PW91 predicts that the (110) facet of indium antimonide (InSb) (18.8-Å-thick slab) has an ionization potential of 4.4 eV. When the (110) surface of InSb (F-43m) is measured, the ionisation energy is 4.84 eV (single crystal, (110) face, 1x1 surface).

HSE06@PBE gives the (110) facet of chalcopyrite magnesium silicon nitride [I-42d, No. 122] (9.8-Å-thick slab) an ionization potential of 6.3 eV.

PBEsol predicts that the (0001) facet of corundum-type gallium oxide (9.0-Å-thick slab) has an ionization potential of 7.0 eV.

r2SCAN gives the (010) facet of Ga3Al2As4Sb [Imm2, No. 44] (4.1-Å-thick slab) an ionization potential of 5.2 eV.